crystal  space group  functional  result
Cs2ZrSe3  No. 63  r2SCAN+rVV10 and r2SCAN  conduction-band polaron mass 1.7 m_0; effective mass of the hole polaron 1.7 m_0
full-Heusler Fe2TiSn  -  r2SCAN + spin-orbit coupling  m_L(Fe) with spins along the c direction 0.059 μ_B; m_L(Fe) with spins along the a direction 0.058 μ_B
CaAu2SnSe4  No. 23  r2SCAN+rVV10  Au quadrupolar coupling magnitude 584 MHz; highest Au NQR frequency 292 MHz
Fe2CoIr3  Cmmm  DFT (r2SCAN)  Bader volume averaged over Fe sites 9.1 Å³; Bader volume averaged over Co sites 9.4 Å³; Bader volume averaged over Ir sites 17.3 Å³
SrCa2Te3  No. 164  HSE06 + spin-orbit coupling  intrinsic carrier concentration at 900 K 2.2e+14 per cm³
Sc2IrSi2  No. 127  DFT (r2SCAN)  Ir quadrupolar coupling magnitude 116 MHz; highest Ir NQR frequency 57.8 MHz; electric field gradient (EFG) V_zz at silicon nuclei 2.13 ×10²¹ V/m²; η of the EFG at Si 0.27
Ni3Te2  P21/m  DFT (r2SCAN)  width of the hyperbolic frequency range 0.00 eV
Zr6FeAg2  No. 189  r2SCAN + spin-orbit coupling  magnetocrystalline anisotropy constant -0.030 MJ/m³; MAE -0.034 meV per magnetic atom